First-principles data

We ran DFT-HSE06 on the point defect Sn(Al) (6-fold site) in CaAl2SiO6 (Cc, #9) (substitution level 1/8) and found that its substitution energy is 6.05 eV.
We ran DFT-r2SCAN on the point defect Co(Pd) in SrPdP (P213, #198) (substitution level 1/8) and found that its substitution energy is 0.96 eV.